crystal & space group & theory & result \\
\hline
trigonal ZnCd2S3 & P3m1, #156 & PBEsol & lowest optical phonon at the zone centre (negative if imaginary) 37.96 cm⁻¹; mean lattice thermal conductivity at 300 K 8.778 W/(m K); lattice thermal conductivity across the c axis at 300 K 8.690 W/(m K); lattice thermal conductivity along the c axis at 300 K 8.952 W/(m K); mean lattice thermal conductivity at 300 K with a single isotope of each element 9.147 W/(m K) \\
rhombohedral InZnPS & R3m, #160 & r2SCAN & lowest optical phonon at the zone centre (negative if imaginary) 61.27 cm⁻¹ \\